crystal & space group & case & method & remark & γ$_{surf}$ [J/m2] \\
\hline
SnPrKTeSe$_{2}$ & P3m1 & (01-12) slab & r2SCAN+rVV10 & - & 0.43 \\
In4AsP3 & Pmn21 & (120) surface & r2SCAN+rVV10 & - & 0.72 \\
NbTiLa$_{2}$O$_{3}$N$_{3}$ & R3 & (01-15) slab & DFT (r2SCAN) & - & 1.50 \\
kesterite SnFeAg$_{2}$S$_{4}$ & - & (112) slab & DFT (r2SCAN) & may be polar & 0.41 \\
FeOHF & R3m & (11-20) slab & r2SCAN+rVV10 & - & 0.79 \\
Ga$_{3}$Co$_{2}$Mn$_{5}$V$_{2}$ & I4mm & (101) slab & DFT (r2SCAN) & - & 2.03 \\
TiHgCu$_{2}$S$_{4}$ & P-42m & (212) slab & DFT (r2SCAN) & may be polar & 0.51 \\
Zr$_{3}$MgN$_{2}$Cl$_{6}$ & P3m1 & (0001) slab & r2SCAN+rVV10 & - & 0.12 \\
GaLiGe$_{2}$Si$_{5}$As$_{2}$ & P31m & (10-12) slab & r2SCAN+rVV10 & may be polar & 1.26 \\
ZnKN & P6$_{3}$/mmc & (10-11) slab & DFT (r2SCAN) & - & 0.41 \\
MgAl4Te7 & P1 & (010) surface & DFT (r2SCAN) & - & 0.42 \\
Fe2NiPd & P4/mmm & (101) surface & DFT (r2SCAN) & - & 2.21 \\
IrTe$_{3}$ & P2$_{1}$/c & (100) slab & r2SCAN+rVV10 & - & 0.60 \\
Zr4BeB7 & Cmm2 & (111) surface & DFT (r2SCAN) & - & 3.32 \\
Ti6Ru5OsP6 & Amm2 & (231) surface & r2SCAN+rVV10 & - & 2.02 \\
Bi$_{2}$CuLi$_{5}$ & P-4m2 & (100) slab & DFT (r2SCAN) & - & 0.48 \\